| crystal | symmetry | case | theory | remark | result |
|---|---|---|---|---|---|
| gas-phase ion-pair formation e⁻ + PMe → P⁻ + CH3⁺ + e⁻ | - | - | PBE0-D3(BJ)//ωB97X-D3(BJ) | not checked against measurements | thermochemical threshold energy at 0 K 12.04 eV |
| TS2 for Si–O bond cleavage in Si(OH)3-OSiH3 (SiO2 cluster model) by aqueous OH⁻ | - | 1 further explicit water, etchant at 1 mol/L, associative path; at this point: Si-O breaks | ωB97M-V/SMD//B3LYP-D4 | - | Si-O Wiberg bond order (bond to the leaving group) 0.25; intrinsic atomic orbital charge on the central Si 1.89 e; intrinsic atomic orbital charge on the leaving O -1.06 e |
| COH(ads) → CO(ads) + H(ads) on Al-terminated Al3Ta(110) | - | - | optB88-vdW//rev-vdW-DF2 | the same calculation in rev-vdW-DF2 missed its lab check | activation barrier from the adsorbed reactant 0.81 eV |
| aqueous cleavage of the Si-O bond of Si(CH=CH2)(OH)2-OSiH3 (a cluster model of a low-k film or a silane's monolayer) by OH⁻ | - | associative attack at 1 molar etchant, with 3 more water molecules included explicitly | r2SCAN-D4/SMD//B3LYP-D4 | this method missed its lab check; the change with temperature is unreliable | log10 of the Eyring rate per bond in s⁻¹ (80 °C, 1 mol/L of etchant) 4.4 |
| GaN | P6_3mc, hexagonal | Zr_Ga at the (10-10) IDB* inversion domain boundary, q = +1 | HSE06 on r2SCAN geometries | not checked against measurements | segregation energy (on the site nearest the fault plane, negative if bound) -0.065 eV; segregation energy (on the lowest site near the fault, negative if bound) -0.074 eV |
| tetragonal (P42/nmc) ZrO2 with In on 6.25% of the cation sites and compensating vacancies on 1.56% of the O sites | - | clamped to the polar phase's (111) plane at +2% biaxial strain, in its own lowest orientation, one quasi-random Zr30In2O63 cell | r2SCAN+rVV10 | the tetragonal cell is distorted, and is tetragonal only on average | mean Bader charge of In 1.99 e; mean Bader charge of Zr 2.69 e; mean Bader charge of O -1.34 e |
| amorphous InGaZnO4 of low density (4.75 g/cm³) | - | O atom (bonded to 3 In and 1 Zn; 3.98 Å from the defect) at an O vacancy holding two H (charge +2; as one H on metal and a hydroxyl; the missing O was bonded to 2 In and 1 Ga; nearest metals Ga at 1.7 Å, In at 2.0 Å, In at 2.4 Å, Ga at 3.3 Å and Zn at 3.8 Å) | r2SCAN | not checked against measurements; a learned potential made the glass; without the cell's charged background, about 0.2 eV higher per unit of positive charge; with the core hole its sign may differ | initial-state O 1s binding-energy shift (relative to its element's mean in the defect-free film) 0.28 eV; initial-state O 1s binding-energy shift (relative to the same atom without the defect) 0.28 eV |
| clean TiN(100) surface | - | reaction [C4H9O3P]H* + Ru(EtCp)2 → [C4H9O3P]Ru(EtCp)* + EtCpH (Ru(EtCp)2 = bis(ethylcyclopentadienyl)ruthenium) at a full inhibitor layer of butylphosphonic acid (bound by BuPO3H2 → PC4H10O3* + ½ H2; 5.6 per nm²), 1.78 nm² supercell, gas pressure 10 Pa | transition-state theory on rev-vdW-DF2//r2SCAN+rVV10 | not checked against measurements; from a constrained structure, not a true saddle; with estimated vibrations | log10 of the reaction probability per collision (250 °C) -91.6 |